Calculated properties

formula  symmetry  system  functional  remark  result
HfO₄Zr  Pc, #7  Y(Zr)–Ta(Hf) center, polar orthorhombic phase, Hf and Zr in alternate (001) planes, charge +1, spin 1/2, about C1 symmetry, nucleus: Hf with 7 O at 2.05 to 2.21 Å, 2.16 Å from the atom with the most spin  HSE  a lower, rearranged state exists  Voronoi atomic spin population ρ -0.018 electrons; s-projected spin magnetization within the atom's PAW sphere -0.001 electrons; spin-up minus spin-down p occupation in the atom's PAW sphere -0.001 electrons; integrated d spin density inside the atomic PAW sphere -0.018 electrons
α-Ge  -  Cd(Ge), at the measured lattice, charge 0, spin 1, about C3v symmetry, nucleus: Ge with 4 Ge at 2.44 to 2.45 Å, 3.93 Å from the atom with the most spin, mean of 3 alike  PBEsol on HSE06 geometries  probably depends on the cell's size; sensitive to the k-mesh  Voronoi atomic spin population ρ 0.019 electrons
zinc-blende SiGe  F-43m  Sn on Ge's site next to a vacancy of Si, an ordered alloy, charge +1, spin 1/2, about Cs symmetry, nucleus: Si with 3 Ge at 2.39 to 2.44 Å and 1 Sn at 2.68 Å, 5.86 Å from the atom with the most spin  r2SCAN on HSE06 geometries  sensitive to the k-mesh  Voronoi atomic spin population ρ 0.070 electrons
zinc-blende InP  F-43m  C on P's site next to Cd on In's site, charge -1, spin 1/2, about C3v symmetry, nucleus: Cd with 3 P at 2.56 Å and 1 C at 2.67 Å, part of the defect, 2.67 Å from the atom with the most spin  DD-PBE0 on HSE06 geometries  -  Voronoi atomic spin population ρ 0.055 electrons
4H-CSi  P6₃mc, #186  Os(Si), 4H polytype, charge +1, spin 1/2, on the quasi-cubic site of Si, about Cs symmetry, nucleus: C with 4 Si at 1.87 to 1.89 Å, 4.38 Å from the atom with the most spin, mean of 2 alike  r2SCAN on HSE06 geometries  -  Voronoi atomic spin population ρ 0.008 electrons
baddeleyite-type HfO₂  -  Fᵢ–Nb(Hf) center, charge -1, spin 1/2, about C1 symmetry, nucleus: Hf with 7 O at 2.04 to 2.26 Å, 3.44 Å from the atom with the most spin  DD-PBE0 on HSE06 geometries  -  Voronoi atomic spin population ρ 0.004 electrons
rock-salt MgO  -  Co(Mg), charge -1, spin 1, about Oh symmetry, nucleus: Co with 6 O at 2.21 Å, part of the defect and with the most spin  DD-PBE0 on HSE06 geometries  -  Voronoi atomic spin population ρ 1.919 electrons
zinc-blende AsGa  F4̄3m, #216  Vac(As)–Ga(As) center, charge +2, spin 1/2, about Cs symmetry, nucleus: Ga with 1 Ga at 2.45 Å and 3 As at 2.47 to 2.50 Å, 2.45 Å from the atom with the most spin  HSE  probably depends on the cell's size  Voronoi atomic spin population ρ 0.003 electrons; s-projected spin magnetization within the atom's PAW sphere -0.003 electrons; spin-up minus spin-down p occupation in the atom's PAW sphere -0.003 electrons; integrated d spin density inside the atomic PAW sphere 0.005 electrons
hexagonal La₂O₃  P3̄m1, #164  Si(La)–N(O) center, charge +1, spin 1/2, on the O site with 6 La at a mean 2.73 Å, about Cs symmetry, nucleus: La with 6 O at 2.35 to 2.88 Å and 1 N at 2.75 Å, 2.75 Å from the atom with the most spin, mean of 2 alike  r2SCAN on HSE06 geometries  this charge is never the stable one  Voronoi atomic spin population ρ -0.004 electrons
wurtzite AlN  P6₃mc, #186  Hᵢ–Ti(Al) center, charge -2, spin 1, about Cs symmetry, nucleus: Ti with 1 H at 1.76 Å and 4 N at 2.11 to 2.19 Å, part of the defect and with the most spin  PBEsol on HSE06 geometries  -  Voronoi atomic spin population ρ 1.327 electrons
diamond cubic Si  Fd-3m  interstitial Co, charge 0, spin 1/2, about D3d symmetry, nucleus: Si with 4 Si at 2.36 Å, 5.9 Å from the atom with the most spin, mean of 12 alike  HSE  not HSE06's ground state  Voronoi atomic spin population ρ -0.002 electrons; s-projected spin magnetization within the atom's PAW sphere -0.001 electrons
monoclinic ZrO2  P21/c  N on O's site next to Si on Zr's site, charge 0, spin 1/2, on the O site with 4 Zr at a mean 2.21 Å, about C1 symmetry, nucleus: Si with 3 O at 1.65 to 1.70 Å and 1 N at 1.77 Å, part of the defect, 1.77 Å from the atom with the most spin  HSE  this charge is never the stable one  Voronoi atomic spin population ρ -0.003 electrons; s-projected spin magnetization within the atom's PAW sphere -0.004 electrons; spin-up minus spin-down p occupation in the atom's PAW sphere -0.007 electrons; integrated d spin density inside the atomic PAW sphere 0.004 electrons
wurtzite ZnO  P63mc  Mg on Zn's site next to Sn on Zn's site, charge +1, spin 1/2, about Cs symmetry, nucleus: Sn with 4 O at 2.02 to 2.03 Å, part of the defect and with the most spin  r2SCAN on HSE06 geometries  probably depends on the cell's size  Voronoi atomic spin population ρ 0.145 electrons
rutile (O₂Ti)  -  Mn(Ti), charge -1, spin 2, about D2h symmetry, nucleus: Mn with 6 O at 1.94 to 2.09 Å, part of the defect and with the most spin  PBEsol on HSE06 geometries  -  Voronoi atomic spin population ρ 3.435 electrons
α-quartz SiO2  P3221  Ga on Si's site next to P on Si's site, charge +1, spin 1/2, about C1 symmetry, nucleus: Ga with 4 O at 1.75 to 1.92 Å, part of the defect, 1.92 Å from the atom with the most spin  HSE  HSE06, which gave the structure, may spread the hole too far  Voronoi atomic spin population ρ -0.008 electrons; s-projected spin magnetization within the atom's PAW sphere -0.005 electrons; spin-up minus spin-down p occupation in the atom's PAW sphere -0.010 electrons; integrated d spin density inside the atomic PAW sphere 0.003 electrons
HfO₄Si  I4₁/amd, #141  P(Si)–Al(Si) center, charge +1, spin 1/2, about Cs symmetry, nucleus: Hf with 8 O at 2.10 to 2.33 Å, 2.33 Å from the atom with the most spin  PBEsol on HSE06 geometries  -  Voronoi atomic spin population ρ -0.007 electrons
zinc-blende GaP  F-43m  Cd on Ga's site next to Zn on Ga's site, charge -1, spin 1/2, about Cs symmetry, nucleus: P with 2 Ga at 2.31 Å, 1 Zn at 2.36 Å and 1 Cd at 2.55 Å, with the most spin  HSE  -  Voronoi atomic spin population ρ 0.322 electrons; s-projected spin magnetization within the atom's PAW sphere 0.006 electrons; spin-up minus spin-down p occupation in the atom's PAW sphere 0.187 electrons
wurtzite GaN  P6₃mc, #186  S(N)–Mn(Ga) center, charge 0, spin 5/2, about Cs symmetry, nucleus: Mn with 3 N at 2.02 to 2.03 Å and 1 S at 2.33 Å, part of the defect and with the most spin  r2SCAN on HSE06 geometries  -  Voronoi atomic spin population ρ 4.407 electrons
rutile GeO₂  -  Ru(Ge), charge 0, spin 1, about D2h symmetry, nucleus: Ru with 6 O at 1.95 Å, part of the defect and with the most spin  HSE  -  Voronoi atomic spin population ρ 1.501 electrons; s-projected spin magnetization within the atom's PAW sphere 0.006 electrons; spin-up minus spin-down p occupation in the atom's PAW sphere 0.004 electrons; integrated d spin density inside the atomic PAW sphere 1.478 electrons; f-orbital spin population in the atom's PAW sphere 0.001 electrons
sapphire (Al₂O₃)  -  Si(Al)–N(O) center, charge -1, spin 1/2, about C1 symmetry, nucleus: Si with 1 N at 1.68 Å and 2 O at 1.76 to 1.77 Å, part of the defect and with the most spin  PBEsol on HSE06 geometries  this charge is never the stable one  Voronoi atomic spin population ρ 0.473 electrons
bixbyite O₃Y₂  -  Al(Y), charge +2, spin 1, on the Y site with 6 O at a mean 2.28 Å, about C2 symmetry, nucleus: Y with 6 O at 2.24 to 2.37 Å, 4.96 Å from the atom with the most spin, mean of 2 alike  r2SCAN on HSE06 geometries  -  Voronoi atomic spin population ρ 0.002 electrons
β-N₄Si₃  -  Rhᵢ, charge -2, spin 1/2, about C3h symmetry, nucleus: Si with 4 N at 1.73 to 1.75 Å, 3.08 Å from the atom with the most spin, mean of 6 alike  r2SCAN on HSE06 geometries  this charge is never the stable one  Voronoi atomic spin population ρ 0.003 electrons
Si2N2O  Cmc21  Al on Si's site next to P on Si's site, charge -1, spin 1/2, about C1 symmetry, nucleus: P with 1 O at 1.61 Å and 3 N at 1.71 to 1.89 Å, part of the defect and with the most spin  DD-PBE0 on HSE06 geometries  this charge is never the stable one  Voronoi atomic spin population ρ 0.446 electrons